Simulation summary

amorphous InGaZnO4 (cooled at 3 K/ps), Zn atom (bonded to 4 O; 2.79 Å from the defect) at interstitial H (charge +1; as a hydroxyl; nearest metals Zn at 2.4 Å, Zn at 2.5 Å, In at 2.7 Å, Ga at 2.7 Å and Zn at 2.8 Å)
functional: DFT (r2SCAN)
remark: not checked against measurements; a learned potential made the glass; includes a lasting rearrangement of the glass; without the cell's charged background, about 0.2 eV higher per unit of positive charge; with the core hole its sign may differ
Zn 1s binding energy shift without final-state effects, relative to the Zn average in the defect-free film: -0.11 eV
initial-state ΔBE(Zn 1s) vs. the same atom without the defect: 0.00 eV